Calculated properties

With GGA-PBEsol, we obtain for the band of the scissor of SiH2 bonded to two Si (one mode per cell) at the reacting site before the step Si2H5* → SiH* + SiH4(g) (at two bonded surface atoms (Si-Si2H5 and Si-H)) on otherwise H-passivated (110) surface of Si (1.3 nm² supercell) (remark: not checked against measurements) an absolute IR intensity A per cell (E-field perpendicular to the surface) of 6.1 km/mol. With r2SCAN+rVV10, we obtain for the band of the O-H stretch of OH bonded to Hf (one mode per cell) at the reacting site before the step O-H* + WF6 → O-WF5* + HF on hydroxylated monoclinic HfO2(-111), with 2.3 terminal OH and 2.3 bridging OH per nm² (1.3 nm² cell) (remark: not checked against measurements) an absolute IR intensity A per cell (E-field perpendicular to the surface) of 13 km/mol. Calculations on the band of the symmetric C-H stretch of CH3 bonded to C (3 modes per cell) at the reacting site after the step N-H* + Hf(NEtMe)4 → N-Hf(NEtMe)3* + HNEtMe on β-Si₃N₄(0001) covered with NH₂ (6.0 nm⁻²) and NH (6.0 nm⁻²) (1.5 nm² supercell) with GGA-PBEsol (remark: not checked against measurements; the product may have lower forms) yield an absolute IR intensity A per cell (E-field perpendicular to the surface) of 17 km/mol. With r2SCAN+rVV10, we obtain for the band of the rock of CH2 bonded to C and S (mixed with the rock of CH3 bonded to C; one mode per cell) at the reacting site after the step EtSH → SEt* + H* (EtSH dissociates at a bond to H) on Cu(111) (clean) (0.9 nm² supercell) (remark: not checked against measurements; the product may have lower forms) an absolute IR intensity A per cell (E-field perpendicular to the surface) of 2.6 km/mol. Calculations on the band of the skeletal bend at CH bonded to two C and Hf (mixed with the bend of CH bonded to two C and Hf; skeletal bend at Hf bonded to five C, N and two O; 2 modes per cell) at the reacting site after the step O-H* + O-Hf(C5H5)(NMe2)2* → (O)2Hf(C5H5)(NMe2)* + HNMe2 (earlier: HfCp(NMe2)3 binds at O-H and loses NMe2 as HNMe2) on amorphous SiO2 with 4.1 OH per nm² (1.5 nm² cell) with rev-vdW-DF2 (remark: not checked against measurements; one small patch, and a learned potential made the glass; the product may have lower forms) yield an absolute IR intensity A per cell (E-field perpendicular to the surface) of 0.3 km/mol. With GGA-PBEsol, we obtain for the band of the umbrella of CH3 bonded to N (2 modes per cell) at the reacting site after the step Ge-H* + SiMe3(NMe2) → Ge-NMe2* + SiHMe3 on H/Ge(100)-(2×1) at 1 ML coverage (one H on each dimerized Ge) (1.3 nm² supercell) (remark: not checked against measurements; the product may have lower forms) an absolute IR intensity A per cell (E-field perpendicular to the surface) of 2.7 km/mol. With HSE06-D3(BJ), we obtain for the band of the bend of OH bonded to two Al (mixed with the rock of CH3 bonded to Si; the 2nd highest in wavenumber of 3 such; 2 modes per cell) at the reacting site after the step O-H* + SiMe3Cl → O-SiMe3* + HCl on OH-terminated α-Al₂O₃(0001) with 15.3 bridging OH nm⁻² (1.4 nm² supercell) (remark: not checked against measurements; the product may have lower forms) an absolute IR intensity A per cell (E-field perpendicular to the surface) of 23 km/mol. Calculations on the band of the bend of OH bonded to two Ta (the higher in wavenumber of 2 such; one mode per cell) on amorphous Ta2O5 with 4.7 OH per nm² (1.3 nm² cell) with GGA-PBEsol (remark: not checked against measurements; one small patch, and a learned potential made the glass; rough, from few k-points) yield a sum of the two in-plane components of the infrared intensity per cell of 330 km/mol. With rev-vdW-DF2, we obtain for the band of the Ga-F stretch of F bonded to Ga (4 modes per cell) on fluorinated β-Ga2O3(010), with 2.9 terminal F and 8.7 bridging F per nm² (1.4 nm² supercell) (remark: not checked against measurements) an absolute IR intensity A per cell (E-field perpendicular to the surface) of 120 km/mol. With r2SCAN+rVV10, we obtain for the band of the rock of CH3 bonded to Si (the 3rd highest in wavenumber of 3 such; one mode per cell) at the reacting site after the step SiMe3(NMe2) → SiMe3* + NMe2* on bare AlN(10-10) (0.9 nm² supercell) (remark: not checked against measurements; the product may have lower forms) an absolute IR intensity A per cell (E-field perpendicular to the surface) of 1.6 km/mol.